Simulation summary

Within r²SCAN, GaN:Pb (P63mc, [Pb] = 2.7×10²¹ cm⁻³, 6.25% of Ga sites) (periodic array of neutral dopants, at the undoped r2SCAN lattice, no spin-orbit coupling) (remark: not checked against measurements; its carriers are neither clearly free nor bound) is found to have a mean energy of the majority-spin Pb s level in the conduction band (above the valence band edge) of 2.49 eV, a bottom of the majority-spin Pb s level in the conduction band (above the valence band edge) of 2.28 eV, a top of the majority-spin Pb s level in the conduction band (above the valence band edge) of 2.71 eV, a filling of the majority-spin Pb s level in the conduction band of 76 % and a share on Pb of the majority-spin Pb s level in the conduction band of 32 %.